Computed values

PBEsol predicts that CaGa2O4 (P21) has a frequency of the lowest Γ-point optical mode (negative values denote imaginary frequencies) of 68.52 cm-1, an average high-frequency dielectric constant of 3.502 and a polarization-averaged long-wavelength refractive index of 1.871. Measurements on CaGa2O4 (phase not stated) find a refractive index of 1.778 (at 589 nm, greatest principal value). r2SCAN predicts that Ca2AgCuS4 (C2/m) has an average distance from the Ca site to its 6 nearest neighbors of 2.803 angstrom. MS2 gives InAl3As4 (I-42m) (on the lattice of InAl3P4) a calculated electronic band gap of 1.61 eV. HSE03 gives BeMgGeSiAs4 (#82) (with the lattice vectors of MnBeGeSiAs4) a calculated minimum vertical band gap of 1.664 eV. r2SCAN+rVV10 predicts that trigonal Ga2FeS4 has an E_form of -0.74 eV/atom. PET-OMat-S (machine-learned potential) gives CuYP2 (#119) a frequency of the lowest Γ-point optical mode (negative values denote imaginary frequencies) of 70.89 cm-1. WC predicts that Ni3Si (#221) (shear strain of +2.25% between the [110] and [001] directions) has a frequency of the lowest Γ-point optical mode (negative values denote imaginary frequencies) of 203.7 cm-1. PBEsol+DMFT predicts that FeAgNi (I4mm) (on the lattice of FeRhNi) has a largest local d moment surviving at long times in the paramagnet of 2.214 Bohr magnetons and a maximum instantaneous local moment of a d shell of 2.548 Bohr magnetons. r2SCAN+D3(BJ) predicts that Cu2SbPS8 (#5) (remark: without LO-TO splitting) has an ω_max(Γ) of 608 cm-1. r2SCAN+D3(BJ) predicts that Sn2Hf3S5Se5 (#156) has a frequency of the lowest Γ-point optical mode (negative values denote imaginary frequencies) of 11.85 cm-1. LDA predicts that Pd2TiHf3 (#99) (remark: doubtful: it includes the strain energy of another functional's geometry) has an E_form of -0.50 eV/atom. PBEsol predicts that Zn2IrGe (#194) (remark: without LO-TO splitting) has an ω_max(Γ) of 271 cm-1.